Calculated properties

* C13H13FN2O3 [P-1]: r2SCAN+rVV10 electrons per atom (filled shells, C 2p) 2.6, band centre from the valence band top (filled shells, C 2p) -5.81 eV, electrons per atom (filled shells, H 1s) 0.7, band centre from the valence band top (filled shells, H 1s) -6.15 eV, electrons per atom (filled shells, O 2p) 4.3, band centre from the valence band top (filled shells, O 2p) -4.84 eV